Computed values

* amorphous Ga-Zn mixed oxide with a molar Ga-to-Zn ratio of 1:1, O atom (bonded to 3 Ga; 2.98 Å from the defect) at an O vacancy (charge 0; the missing O was bonded to 2 Ga and 1 Zn; nearest metals Ga at 1.4 Å, Zn at 1.8 Å, Ga at 2.0 Å, Zn at 3.1 Å and Zn at 3.2 Å): LAK on r²SCAN geometries (remark: such values missed their lab check; a learned potential made the glass) C_Q(¹⁷O) 5.57 MHz
* monoclinic (P21/c) Hf0.5Zr0.5O2 with Mg on 6.25% of the cation sites and Ta on 12.5% of the cation sites, stress-free, one quasi-random Hf13Zr13Ta4Mg2O64 cell: r²SCAN+rVV10 (remark: not checked against measurements) energy difference from the polar Pca2_1 phase, E − E(Pca2_1) -51.6 meV per formula unit
* hexagonal tantalum disilicide [P6$_2$22, No. 180], free-standing wire, 0.97 nm across and running along [10-10],, 42-atom Ta$_{14}$Si$_{28}$ repeat unit: r²SCAN bond deficit of the ideal cut normalised to the bulk bond count (r$_{cut}$ = 3.13 Å) 23 %, proportion of under-coordinated atoms in the unrelaxed, as-cut geometry 71 %
* interstitial carbon near the interface of nitridated SiO$_2$ on 4H-polytype SiC(11-20), 2.3 Å into the 4H-SiC from interface 2, bonded to 1 C + 1 N + 1 Si at charge +2, bonded to 4 Si at charge -1: TASK (remark: one site in one model; the defect moves or rebonds away from this site; its depth differs with its charge; the same calculation in HSE06 missed its lab check) defect effective U parameter centered on charge state +1 1.87 eV, defect effective U parameter centered on charge state 0 1.86 eV
* a shorted capacitor of tetragonal (P4mm) PbZr0.5Ti0.5O3 (001) between Pd(001) electrodes, 17 cation planes thick, ending in PbO, ordered alloy, fcc Pd strained to fit the film, single domain: r²SCAN+rVV10 (remark: not checked against measurements; an interface reacted) ratio of the out-of-plane polarization in the middle of the film to that of the bulk 103 %
* AlN(0001), with NH2 on three in four of the top Al atoms and NH3 on the rest, then modified (NH2 replaced by Cl: 1.0 per nm²), recoil ejection of Cl from the surface, T = 0 K, cell area A = 1.00 nm², E$_{recoil}$ = 6.736 eV, outward and ⊥ surface, Cl bound to 1 surface Al, height −0.22 Å relative to the topmost atom, single trajectory: r²SCAN molecular dynamics m(Cl) within the atomic spheres at t = 8.78 fs 0.00 Bohr magnetons, m(Cl) within the atomic spheres at t = 17.78 fs 0.00 Bohr magnetons, m(Cl) within the atomic spheres at t = 26.78 fs 0.00 Bohr magnetons, m(Cl) within the atomic spheres at t = 37.28 fs 0.00 Bohr magnetons, m(Cl) within the atomic spheres at t = 46.28 fs 0.00 Bohr magnetons, m(Cl) within the atomic spheres at t = 58.28 fs 0.00 Bohr magnetons
* surface-fluorinated wurtzite ZnO(10-10), θ(F) = 11.9 nm⁻², ligand transfer F* + Al(C2H5)3 → C2H5* + AlF(C2H5)2, which hands C2H5 to a top Zn atom (originally bonded to 4 F and 1 O), 1.34 nm² slab cell: rev-vdW-DF2//r²SCAN+rVV10 (remark: r2SCAN+rVV10 missed its lab check on barriers; a higher saddle may lie on the way; a lower path may exist; a more strongly bound state lies off this path; its electronic state is in doubt; the surface is metastable, as it has a lower form) overall barrier including desorption (largest rise from any state to a later one) 1.46 eV
* O-vacancy defect close to the Al$_2$O$_3$-on-InP(001) interface (InP termination: In), 5.8 Å into the amorphous Al2O3 from interface 2, the lower cation-terminated (001) face of InP against Al2O3, at a site bonded to 3 Al: r²SCAN (remark: one site in one model; the same calculation in HSE06 missed its lab check) +1/0 CTL relative to the InP VBM 0.94 eV
* Ir(111) + 0.25 ML O (fcc hollow, 2×2) + 11.8 F/nm², 1.02 nm² slab cell: r²SCAN+rVV10 (remark: a rebuilt layer, which a real surface needn't reach; r2SCAN+rVV10's magnetism here may be an artefact) mean q$_{Bader}$(Ir) before modification, lifted surface Ir bonded to 3 added F atoms 0.23 e, mean Bader charge on the modified surface, lifted Ir bonded to 3 added F 2.31 e, average length on the unmodified surface of the back bonds to O that stay intact, for surface Ir later lifted and bonded to 3 added F 2.026 Å, d$_{avg}$ of uncleaved iridium–oxygen back bonds once the surface is modified (lifted surface Ir carrying 3 added F) 1.951 Å
* F diffusion along the coincidence interface of Rh(111) with N-terminated wurtzite AlN(000-1), near-coincidence 4:3 cell, rotated through 30°, AlN layer under -0.1% and -0.1% in-plane strain: RPBE (remark: the same calculation in r2SCAN missed its lab check; an idealized interface) E$_{seg}$ relative to the most stable bulk Rh site (negative = bound) -2.03 eV
* thermal ALD of Co on Co(0001) from Co(CO)3(NO), then O2, then CH3OH, doses: 10 Pa for 2 s then 100 Pa for 10 s then 100 Pa for 10 s, with 5 s purges: a mean-field microkinetic model on RPBE//rev-vdW-DF2 (worse than guessing on published processes) (remark: this model missed its lab check; the model has no sink for the precursor's carbon, so any that stays limits growth) low-temperature edge of the ALD window for temperatures scanned from 50 to 400 °C 225 °C
* Ga$_2$O$_3$ (amorphous), Ga atom (neighbours O at 1.83, 1.87 and 1.87 Å; H at 1.69 Å; nearest metal Ga at 2.99 Å; 1.69 Å from the defect) at an O vacancy holding one H (charge +1; as H on metal; the missing O was bonded to 3 Ga; nearest metals Ga at 1.7 Å, Ga at 1.9 Å, Ga at 2.8 Å, Ga at 2.9 Å and Ga at 3.2 Å): HSE06 ΔSCF on r²SCAN geometries (remark: not checked against measurements; a learned potential made the glass; without the cell's charged background, about 0.2 eV higher per unit of positive charge) Ga 2p core-level binding energy shift relative to the Ga average in the defect-free film 0.24 eV